DFT results

According to DFT-PBEsol, neutral Y on the Ir site (YIr) (5-fold site) in CaBe2Ge2-type YIr2Si2 (30 atoms per supercell) has a density of states N(E) averaged over approximately EF ± 0.4 eV of 0.418 states/eV per atom.
According to SevenNet-0 (machine-learned potential), hexagonal Au1 C2 S1 V4 [No. 187] has a V/N of 12.0 Å³ per atom.
At the LAK level, a neutral vacancy on the Rh sublattice (VRh) in tetragonal Pd1 Rh1 Ti4 [No. 123] (54-atom supercell, referenced to the pure elements) (remark: doubtful: it includes the strain energy of another functional's geometry) shows a formation energy of 2.65 eV.
According to DFT-PBEsol, AgAu2Sn [Cmc21] (remark: doubtful: the cell and its end members may not have kept one structure) has a mixing enthalpy with respect to Cmcm Au3Sn and Cmcm Ag3Sn of -11.89 meV atom⁻¹.
According to DFT-r2SCAN, Fe substituting for Rh in RhCo2Ni3Al6 [P4mm] (1 in 4) (remark: doubtful) has a net spin magnetisation per cell of 6.137 μB.
At the DFT-r2SCAN level, a (100) film of C2 Ni1 Sc1 (thickness ≈ 8 Å, Co substituted for the outermost Ni) shows an E_vac − EF of 3.87 eV.
At the DFT (LDA) level, a (11-20)-oriented rhombohedral Co1 Ni3 Pd1 surface [No. 160] (7.6 Å slab) shows a calculated band gap Eg of 0.00 eV.
According to MACE-MPA-0+D3(BJ) (machine-learned potential), InGeTe3 [R-3] (remark: without LO-TO splitting) has a highest phonon wavenumber at q = 0 (without LO–TO splitting) of 285 cm⁻¹.
According to DFT-PBEsol, a (100)-oriented tetragonal Ba2 F1 In1 O3 surface [No. 129] (10.4 Å slab) has a valence band maximum below the vacuum level of 4.15 eV.
According to HISS, the (100) surface of HfGeO4 [P-421m] (11.6 Å film) has a valence band maximum below the vacuum level of 9.32 eV.
According to DFT-HSE06, monoclinic Hg2 Se3 Sn4 Te3 [No. 6] has a mean nearest-neighbour (NN) distance of selenium for a coordination number of 4 of 2.874 Å.
At the HISS level, monoclinic Br5 Li3 Tl2 [No. 12] shows an electron effective mass m* of 0.61 m_0.